| Compound | Symmetry | Method | Result |
|---|---|---|---|
| YNiPdSi2 | I-4m2 | r2SCAN meta-GGA | absorption cross section per unit volume of a small sphere in water from 400 to 700 nm 22 μm²/μm³; absorption cross section per unit volume of a small sphere in water from 700 to 1350 nm 6.5 μm²/μm³ |
| LaY3B4O12 | No. 155 | r2SCAN meta-GGA | ρ 4.19 g/cc |
| C13H10N4O | No. 2 | HSE06 hybrid DFT | theoretical E_g 3.0 eV |
| ZrMg6Sc | No. 123 | r2SCAN meta-GGA | elastic modulus c11 68.2 GPa; elastic modulus c12 39.7 GPa; elastic modulus c13 42.8 GPa; elastic modulus c33 64.2 GPa; elastic modulus c44 51.5 GPa; elastic modulus c66 48.5 GPa |